Calculations on AuSb (Fm-3m, No. 225) with v2-sregTM yield an electronic DOS in a window of about ±0.4 eV centered on the Fermi energy of 0.482 states/eV per atom.
With DFT-PBEsol, we obtain for the Al3Fe2 (001) surface (I4/mmm, No. 139) (7.1 Å film) a net magnetization of 0.0 μB per atom.